First-principles data

At the r²SCAN+rVV10 level, CaSrAsI [No. 160] shows an energy above hull of 6 meV/atom, a cohesive energy of 3.84 eV/atom, a density of 4.16 g/cm³ and a formation energy with spin-orbit coupling of -1.667 eV/atom.